{"compound": "SrAu2SnSe4", "space_group": "I222, #23", "system": "(010) facet, 19.7 Å slab", "method": "SOGGA", "ionization potential [eV]": 5.29}
{"compound": "CaYO2Cl", "space_group": "C2/m, #12", "system": "(010) facet, 3.9 Å slab", "method": "LDA", "ionization potential [eV]": 5.96}